{"compound": "Ta4N5", "space_group": "I4/m", "system": "Pb substituting for Ta, 1 in 16", "method": "r²SCAN", "lattice constant a [Å]": 6.983, "lattice constant c [Å]": 4.285, "mean distance from the doped site to its 6 nearest neighbours [Å]": 2.387, "change in volume per atom [%]": 3.933}
{"compound": "silicon dioxide", "space_group": "R-3, No. 148", "method": "HSE06", "lattice constant a [Å]": 12.59, "lattice constant c [Å]": 7.379}
{"compound": "ordered Sc0.375Ga0.25Al0.375N", "space_group": "P3m1, No. 156", "system": "substitutional iron on the gallium site (site 2 of 2), on 1 of 6 sublattice sites", "method": "r²SCAN", "lattice constant a [Å]": 3.272, "lattice constant c [Å]": 20.92, "mean distance from the doped site to its 4 nearest neighbours [Å]": 1.994, "change in volume per atom [%]": 0.149}
{"compound": "gold copper gallium telluride (AuCu2GaTe4)", "space_group": "I-42m, No. 121", "method": "r²SCAN", "lattice constant a [Å]": 6.044, "lattice constant c [Å]": 11.95}
{"compound": "Sr3BSbO3", "space_group": "P63/mmc, No. 194", "method": "r²SCAN", "lattice constant a [Å]": 5.345, "lattice constant c [Å]": 13.67}
{"compound": "ordered MgSnP0.5As1.5", "space_group": "C2, No. 5", "system": "substitutional nitrogen on the phosphorus site, on 1 of 4 sublattice sites", "method": "r²SCAN", "lattice constant a [Å]": 12.98, "lattice constant b [Å]": 6.018, "lattice constant c [Å]": 5.958, "mean distance from the doped site to its 4 nearest neighbours [Å]": 2.157, "change in volume per atom [%]": -3.660}
{"compound": "zirconium titanium nickel antimonide (Zr2TiNi4Sb4)", "space_group": "I-42m, No. 121", "system": "substitutional bismuth on the antimony site (site 1 of 2), on 1 of 12 sublattice sites", "method": "r²SCAN", "lattice constant a [Å]": 6.015, "lattice constant c [Å]": 11.94, "mean distance from the doped site to its 4 nearest neighbours [Å]": 2.655, "change in volume per atom [%]": 0.583}
{"compound": "Mn4Co5Ga intermetallic", "space_group": "P4/mmm, No. 123", "system": "substitutional silicon on the gallium site, on 1 of 4 sublattice sites", "method": "PBEsol", "lattice constant a [Å]": 2.821, "lattice constant c [Å]": 13.96, "mean distance from the doped site to its 8 nearest neighbours [Å]": 2.403, "change in volume per atom [%]": -0.396}